First-principles data

compound	symmetry	system	method	remark	result
gaseous TeCl(NCO)	-	name: chloro(isocyanato)tellurium	ωB97X-D3(BJ)	-	Hirshfeld charge on Te 0.35 e; Hirshfeld charge on Cl -0.13 e; Hirshfeld charge on the isocyanato ligand -0.22 e
single Mg atom on freestanding 1T-HfSe2 monolayer with one Se vacancy in the top Se layer	-	TS for passing through the sheet	r2SCAN+rVV10	the spin state depends on the k-mesh	m_Hirshfeld(Mg) 0.01 μB; total spin moment M_tot 2 μB
α-cristobalite SiO2(101) with 4.9 Q³ silanols/nm²	-	O atom (bonded to C and Hf; one of 4 alike) of intact adsorbed Hf(OEt)4, coverage = 0.61/nm2	r2SCAN ΔSCF on r2SCAN+rVV10 geometries	its lab check passed, but had no case like this; at best metastable, as a reacted form is lower	O 1s core-level binding energy (CLBE, from the surface's pre-adsorption vacuum level, aligned to one measured peak) 536.58 eV; O 1s binding energy shift relative to the substrate peak -1.40 eV; O 1s XPS shift due to initial-state effects, measured from the substrate's own peak -0.88 eV; final-state contribution to the O 1s core-level shift relative to the substrate peak -0.52 eV
low-density non-crystalline InGaZnO4 (mass density 5.24 g/cm³)	-	In atom (bonded to 5 O at 2.06 to 2.27 Å) (the lower in coupling of 2 such), melt-quench model no. 5, without defects	r2SCAN	such values missed their lab check, which had only other elements; a learned potential made the glass	indium-115 quadrupolar coupling C_Q 106 MHz; quadrupole asymmetry parameter η 0.83
fragmentation of the cyclic adsorbate CH(SiI3)CHCHCHCH into Cp and SiI3 adspecies on the nickel-terminated (100) facet of delta-Ni2Si in the b < a < c setting	-	-	r2SCAN+rVV10//rev-vdW-DF2	not checked against measurements	ΔEr (each adsorbed species calculated separately) -1.51 eV
a-Si3N4 slab terminated by NH2 (4.3 nm⁻²) and NH (4.3 nm⁻²)	-	reaction RuCpEt(CO)2 → Ru(C5H5)Et(CO)* + CO (RuCpEt(CO)2 = dicarbonyl(cyclopentadienyl)(ethyl)ruthenium) at a full inhibitor layer of acetic acid (bound by AcOH + NH2* → C2H3O2* + NH3; 4.3 per nm²), less one molecule per cell,, A = 1.16 nm², P = 10 Pa	transition-state theory on optB88-vdW//r2SCAN+rVV10	not checked against measurements; an unconfirmed saddle; its edge-sharing tetrahedra may be unusually reactive; one patch of a glass that a learned potential made; the slab has a lower form; with estimated vibrations	common logarithm of the forward reaction rate coefficient (per second, from the adsorbed state) at 250 °C -8.3
Ru(0001) with one hcp-bound O atom per four top-layer Ru atoms (2×2 periodicity)	-	O atom (in Cl3OW; bonded to W) of reacted WOCl4 (split into Cl3OW (on O and Ru) and Cl (on Ru)), coverage = 0.99/nm2	RPBE ΔSCF on r2SCAN+rVV10 geometries	its lab check passed, but had no case like this; other products may be lower	O 1s BE (vs. EF, one-point calibration to experiment) 530.11 eV
B penetration TS at NiSi(111) (Ni/Si-terminated)	-	axes b < a < c, 1.3 B atoms/nm², between its most stable site up to 2.15 Å deep and that 2.15 to 4.3 Å deep	rev-vdW-DF2	rough, as the saddle is mainly a motion of other atoms; the saddle leads to a state with a displaced host atom	smaller of the two boron normal-mode frequencies transverse to the reaction path with the host immobilized 385 1/cm; higher of the two B vibrational frequencies perpendicular to the path (host atoms fixed) 559 1/cm
reaction GaHBr2⁺(g) → GaBr2(g) + H⁺(g)	-	-	ωB97M-V//ωB97X-D3(BJ)	not checked against measurements	D(0 K) 6.49 eV
Co	P63/mmc	interstitial H at the basal ⟨a⟩ edge dislocation, Burgers vector 1/3⟨11-20⟩, line along ⟨1-100⟩, glide plane (0001), one defect per 8.7 Å of line	r2SCAN on RPBE geometries	this method missed its lab check in other metals; this method wrongly puts fcc cobalt below hcp	segregation energy to the dislocation, sign chosen so that positive means attraction 0.04 eV
the sublimation In2(dmap)2(Me)4(s) → In2(dmap)2(Me)4(g)	-	molecular crystal, space group P21/c, 4 formula units per primitive cell, an ordered model of a disordered crystal	rev-vdW-DF2	this method missed its lab check on differences between like compounds; this functional's sublimation energies depend on the pseudopotentials	static sublimation energy without vibrational contributions 123.4 kJ mol⁻¹; molar enthalpy of sublimation at T = 298 K, taken as the electronic sublimation energy minus 2RT 118.4 kJ mol⁻¹; energy required to separate the crystal into isolated molecules frozen at their crystal geometry 126.6 kJ mol⁻¹; negative of the monomer deformation energy in the crystal (−E_def) -3.2 kJ mol⁻¹
diamond cubic Si	Fd-3m	Ga on Si's site next to Zn on Si's site, charge 0, spin 1/2, about Cs symmetry, nucleus: Si with 3 Si at 2.34 to 2.37 Å and 1 Ga at 2.38 Å, 4.53 Å from the atom with the most spin, mean of 2 alike	HSE06	probably depends on the cell's size	Voronoi spin population of the atom 0.018 electrons; Ns↑ − Ns↓ in the atom's PAW sphere 0.001 electrons; integrated p spin density inside the atomic PAW sphere 0.009 electrons